DFT results

We ran MS-PBEl on D022 tantalum trialuminide [I4/mmm] and found that its density of states N(E) averaged over approximately E$_F$ ± 0.4 eV is 0.192 states/eV per atom. When MgHfZrIn [Pmmm] (2 + 2 superlattice) is calculated with PBEsol, the density of states N(E) averaged over approximately E$_F$ ± 0.4 eV is 0.813 states/eV per atom. We ran AM05 on NiPtAuZn [P4/mmm] (2 + 2 superlattice) and found that its density of states N(E) averaged over approximately E$_F$ ± 0.4 eV is 0.861 states/eV per atom, its spin polarisation near the Fermi level is -18.07 % and its largest local spin magnetic moment μ$_{spin}$ is 0.495 μB. We ran MS2 on Ir$_2$GaSn [P$\bar{6}$m2] and found that its density of states N(E) averaged over approximately E$_F$ ± 0.4 eV is 0.462 states/eV per atom.